Formula & Symmetry & Functional & Percent change in lattice parameter a per 1% change in volume & per cent change in c-axis length for a unit-cell volume change of 1 per cent \\
\hline
PrCdTl & P63/mmc & r²SCAN & 0.20 & 0.60 \\